DFT results

Crystal, Symmetry, Method, Result
V4Mo3Ir, P4/mmm, r²SCAN, nearest neighbours (V–Mo) 2.63 Å; nearest neighbours (V–Ir) 2.64 Å
Na2CeCuF8, P-1, r²SCAN, nearest neighbours (Cu–F) 1.87 Å; nearest neighbours (Ce–F) 2.15 Å; nearest neighbours (Na–F) 2.27 Å
Cu3MnO6, P21/c, r2SCAN+U, nearest neighbours (Cu–O) 1.83 Å; nearest neighbours (Mn–O) 1.85 Å
Li2CuPdO4, P2/m, r²SCAN, nearest neighbours (Cu–O) 1.95 Å; nearest neighbours (Pd–O) 2.01 Å; nearest neighbours (Li–O) 2.06 Å